1. CaIn2Si2 in P4mm, +1% uniaxial strain along [001]: PBE+D4 volume 27.4 Å3/atom
2. Li16Ta2N8O in R-3, +1.5% biaxial strain in the (0001) plane: HSE06@PBE theoretical band gap E$_g$ 4.44 eV
3. ordered Zr$_{0.5}$Ti$_{0.5}$Sn in #31, biaxial ε$_∥$ = -2.25%, (010) plane: DFT (r2SCAN) volume 21.3 Å3/atom
4. 2H-molybdenum ditelluride in #194, +3.6% [1$\bar{1}$00] uniaxial strain, lateral dimensions fixed: DFT (LDA) directionally averaged hole effective mass (harmonic mean) 1.294 mₑ, ΔE vs. the undeformed cell 12.21 meV/atom, uniaxial stress (tension positive) 4.433 GPa
5. MnFe$_2$Al in #139, at 3 gigapascals: DFT-PBEsol lattice parameter a 3.942 Å, lattice parameter c 5.566 Å, mass per unit volume 7.433 g/cm^3, nearest-neighbor distance averaged over all atoms 2.413 Å, minimum distance from Mn to its nearest neighbors 2.413 Å, largest Mn–ligand distance in the first coordination shell 2.413 Å
6. Fe$_3$CoPtNi in #99, biaxial ε$_∥$ = -1%, (001) plane: DFT-PBEsol net magnetic moment μ 1.76 μ_B/atom
7. KAgTa$_2$O$_6$ in #155: DFT-PBE (remark: doubtful) formation energy per atom -2.41 eV/atom
8. Heusler MgNi2In in Fm-3m: DFT (LDA) density of states at the Fermi energy 0.533 states/eV per atom, mean Fermi velocity ⟨v$_F$⟩ 6.368 10⁵ m/s
9. L12 Ag$_3$In, +1.6% (111) biaxial strain, out-of-plane dimension fixed: DFT-PBE lowest optical-branch frequency at the BZ center (negative for an imaginary mode) 76.22 cm-1
10. wurtzite magnesium oxide in #186, strained +2.25% in shear between [1$\bar{1}$00] and [11$\bar{2}$0]: rigid-ion Morse (force field) ΔE vs. the undeformed cell 0.524 meV/atom, shear component of the stress tensor 0.620 GPa
11. InGa$_2$Sb$_3$As$_2$P$_4$ in #1: PET-MAD-S 1.6 (machine-learned potential) Voigt–Reuss–Hill shear modulus 24.64 GPa, E$_{VRH}$ 62.63 GPa, ν$_H$ 0.271, longitudinal sound velocity v$_l$ (polycrystalline) 3.963 km/s, aggregate shear-wave velocity V$_S$ 2.221 km/s, elastic Debye temperature θ$_D$ 252.6 K
12. orthorhombic lanthanum lutetium oxide, +3% [010] uniaxial strain, lateral dimensions fixed: DFT-PBE nearest-neighbor distance averaged over all atoms 2.259 Å, minimum distance from Lu to its nearest neighbors 2.204 Å, largest Lu–ligand distance in the first coordination shell 2.294 Å